Task: estimate the r2SCAN+rVV10 result for the reaction NH3 → NH2* + H* (dissociative adsorption) on bare GaN(10-10) (0.99 nm² cell).
Answer: length of the newly formed H-N bond in the product 1.04 angstrom and length of the newly formed N-Ga bond in the product 1.90 angstrom